Simulation summary

RuCo3 (space group I4/mmm) by DFT-r2SCAN → bulk modulus B0 211 GPa
CaSnF4 (space group P4/mmm) by DFT-r2SCAN → bulk modulus B0 83 GPa
Cu8CaAs4 (space group I4/m) by DFT-r2SCAN → bulk modulus B0 86 GPa
TlCuHfS3 (space group Cmcm) by DFT-r2SCAN → bulk modulus B0 48 GPa
Tb3Zn11 (space group Immm) by DFT-r2SCAN → bulk modulus B0 85 GPa
Hf2FeRh (space group P4/mmm) by DFT-r2SCAN → bulk modulus B0 172 GPa
CaY4Sb5 (space group Immm) by r2SCAN+rVV10 → bulk modulus B0 60 GPa
Zn4Pt3RhSr2 (space group P-4m2) by DFT-r2SCAN → bulk modulus B0 99 GPa